Crystal	Space group	System	Functional	Remark	Ionisation energy [eV]
(100)-oriented Co2Ge3O8 surface	C2/m	9.5 Å film	HISS	-	6.80
(11-20)-oriented Al2Ga3PSb4 surface	R3m	6.4 Å film	HISS+SOC	doubtful: this k-mesh is coarse for a metal	5.43
Br6HfLi2	P-31m	free-standing 2D crystal, 2 layers	HSEsol	-	8.09
(110)-oriented Br2Pb3S2 surface	C2/m	8.0 Å film	MS-PBEl	-	5.61